Formula & Theory & Result \\
\hline
Σ7(123) grain boundary in Cu with a vacancy at the loose site in a 3-fold supercell & PET-MAD (a learned potential) & E_seg per defect -0.886 eV; grain boundary energy (GBE) 0.99 J m⁻²; GB excess volume 0.279 Å \\
C substituting for Si in plane 3 (site 1, 4 Si neighbors) at the a-Ti0.50Si0.50/Si interface, wide sample 10 & a tunnelling model on r2SCAN (VASP, relaxed) & common logarithm of the specific contact resistance ρ_c in Ω·cm² -9.17 \\
F hopping along Si⁰-Si³⁺-O at a thick Si(001)/SiO2 interface, model H (entry 22: Si-Si 2.42 Å, Si-O-Si 142°) & r2SCAN (CP2K, on a learned potential's structure) & energy change ΔE of the diffusion jump -0.339 eV; activation barrier E_a for the diffusion jump 2.04 eV \\
P migration along O-Si⁴⁺-O at the Si(110)/SiO2 interface under -4.0% strain (model C, around site 5, Si-O-Si angles 129° and 154°) & PET-MAD (a learned potential) & formation energy with respect to the atom in crystalline silicon 4.61 eV; energy change ΔE of the diffusion jump 0.101 eV \\
S in a void of the film (site 3, with 3 Ti, 3 Ge and 2 Si as neighbours) at a contact of amorphous Ti0.50(Si,Ge)0.50 on Si0.5Ge0.5, sample 5 & PET-MAD (a learned potential, unrelaxed) & segregation energy E_seg from the bulk 1.05 eV \\
S-decorated Σ9(114) GB of Cu (interstitial position 1) & LDA (SIESTA, on a learned potential's structure, single-ζ) & specific resistance 0.4902 fΩ m² \\
O/Pt(111) system at an applied strain of -3% & r2SCAN (our DFT code, free layers: 2, k points: 12, layers: 4) & adsorption energy of atomic oxygen at 1/4 monolayer coverage -0.906 eV; differential O adsorption energy from 1/4 to 1/2 ML -0.618 eV; energy of adsorption of additional oxygen from 1/2 up to 1 monolayer coverage 1.43 eV; ΔΦ at 1/4 ML 0.08 eV; perpendicular stretch frequency ν_⊥ of O adatoms at 1/4 ML 496 cm^-1 \\
In_Si at the a-Ti0.50Si0.50/Si contact (sample 3, plane 1, site 4, neighbours: 4 Ti, 4 Si) & r2SCAN (VASP, relaxed) & segregation energy E_seg from the bulk -1.27 eV; Φ_Bn shift 0.0511 eV; dopant-induced volume change 8.55 Å3 \\
B for Si in plane 1 (site 2, with 2 Ti, 2 Ge and 2 Si as neighbours) at a contact of amorphous Ti0.33(Si,Ge)0.67 on Si0.5Ge0.5, sample 4 & r2SCAN (VASP, relaxed) & segregation energy E_seg from the bulk -0.24 eV; Φ_Bn shift 0.130 eV; dopant-induced volume change -8.47 Å3 \\
C for Si in plane 1 (site 2, with 1 Ti, 2 Ge and 2 Si as neighbours) at a contact of amorphous Ti0.50(Si,Ge)0.50 on Si0.5Ge0.5, sample 9 & r2SCAN (our DFT code, on VASP's structure) & segregation energy E_seg from the bulk 0.139 eV; Φ_Bn shift 0.116 eV \\
Ca hop via O–Si⁴⁺–O in a-SiO2 (model A, site 110, θ(Si–O–Si) = 150°, 144°, q = +2) & PET-MAD (a learned potential) & defect formation energy relative to the atom in c-Si and an equally charged host -4.17 eV; energy change ΔE of the diffusion jump 2.79 eV \\
the insertion of GaH into H3CH2Si-SH & CCSD(T) (Psi4, basis: jun-cc-pV(T+d)Z) & prereactive complex binding energy 22.56 kJ mol⁻¹; insertion barrier ΔE‡ 64.78 kJ mol⁻¹; ΔE_rxn -109.71 kJ mol⁻¹ \\
a (11-23) grain boundary in Ru with B in hole 1 & PET-MAD (a learned potential) & E_seg per defect -2.15 eV; grain boundary energy (GBE) 0.377 J m⁻²; GB excess volume 0.434 Å \\
Σ3(111) twin boundary in iridium with silicon replacing the host atom at the small-volume site in a 2-fold supercell & PET-MAD (a learned potential) & E_seg per defect -0.144 eV; GB excess volume 0.979 Å \\
iridium Σ11(113) boundary hosting hydrogen in interstitial void no. 1 & LDA (Quantum ESPRESSO, on a learned potential's structure) & E_seg per defect -0.352 eV; grain boundary energy (GBE) 0.187 J m⁻² \\
O adsorbed on monolayer Ru on Rh(111) under +0.7% strain & BEEF-vdW (VASP) & adsorption energy of atomic oxygen at 1/4 monolayer coverage -2.78 eV; ΔΦ at 1/4 ML 0.24 eV; perpendicular stretch frequency ν_⊥ of O adatoms at 1/4 ML 470 cm^-1 \\
Si0.5Ge0.5/amorphous Ti0.50(Si,Ge)0.50 interface (sample 2) with Se in place of Si at site 1 of layer 4 (neighboring atoms: 1 Ge and 3 Si) & r2SCAN (VASP, relaxed) & segregation energy E_seg from the bulk -0.318 eV; Φ_Bn shift -0.340 eV; dopant-induced volume change 10.2 Å3 \\
Si diffusion via O–Si⁴⁺–O at the SiO2/Si(001) interface strained by -0.1% (model B, hop around site 1, ∠Si–O–Si = 123° and 150°) & HSE & formation energy with respect to the atom in crystalline silicon 4.01 eV; energy change ΔE of the diffusion jump -1.20 eV; activation barrier E_a for the diffusion jump 0.116 eV \\
Ga impurity occupying Si site 8 in the amorphous Ti0.50Si0.50 contact film on Si (sample 15, neighbouring atoms: 7 Ti and 2 Si) & PET-MAD (a learned potential, unrelaxed) & segregation energy E_seg from the bulk 0.283 eV \\
Si0.5Ge0.5/amorphous Ti0.50(Si,Ge)0.50 interface (sample 13) with Ga in place of Si at site 2 of layer 3 (neighboring atoms: 1 Ge and 3 Si) & r²SCAN & dopant-induced volume change -0.635 Å3; residual energy E_res after removing the dopant 0.00016 eV; absolute residual ΔV after dopant removal 0.039 Å3 \\
Σ13(510) Mo grain boundary with C at interstitial site 1 and C substituted at the tight site & PET-MAD (a learned potential) & E_seg per defect -1.33 eV; grain boundary energy (GBE) -6.87e-05 J m⁻²; GB excess volume 0.727 Å \\
the insertion of SiH2 into H3C-SnH3 & ωB97M-V (PySCF, def2-TZVPD) & insertion barrier ΔE‡ 17.12 kJ mol⁻¹; ΔE_rxn -256.48 kJ mol⁻¹ \\
O/Ti(0001) system at an applied strain of -3% & r2SCAN (VASP, free layers: 2, k points: 12, layers: 4) & adsorption energy of atomic oxygen at 1/4 monolayer coverage -6.31 eV; differential O adsorption energy from 1/4 to 1/2 ML -5.84 eV; energy of adsorption of additional oxygen from 1/2 up to 1 monolayer coverage -4.96 eV; ΔΦ at 1/4 ML -0.29 eV; perpendicular stretch frequency ν_⊥ of O adatoms at 1/4 ML 479 cm^-1 \\
O/Pd(111) system at an applied strain of +5% & RPA (GPAW) & adsorption energy of atomic oxygen at 1/4 monolayer coverage -1.47 eV; differential O adsorption energy from 1/4 to 1/2 ML -1.09 eV \\